Computed values

CHCCHCHCHCC* + O* → CCCHCHCHCC* + OH* on Rh(100)
functional: r²SCAN+rVV10//rev-vdW-DF2
remark: the same calculation in rev-vdW-DF2 missed its lab check
activation barrier with respect to the separately adsorbed reactants: 1.43 eV

the reaction Ir(EtCp)(chd)* + O* → Ir(cyclo[C(CHCH3)CHCHCHCH])(chd)* + OH* on Ir(211) precovered with 7.7 O per nm², 1.82 nm² cell, chd: 1,3-cyclohexadiene
functional: RPBE//rev-vdW-DF2
remark: an adsorbate's ring lies on the surface, and has nearly left its metal
activation barrier with respect to the separately adsorbed reactants: 1.24 eV

reaction Ru(C2H5)Cp(CO)2* + O* → Ru(CH3CH)Cp(CO)2* + OH* on Ru(0001) precovered with 7.5 O per nm², 1.59 nm² cell
functional: r²SCAN+rVV10//rev-vdW-DF2
remark: the same calculation in rev-vdW-DF2 missed its lab check on clean surfaces' barriers; an adsorbed state may be short-lived
activation barrier with respect to the separately adsorbed reactants: 1.47 eV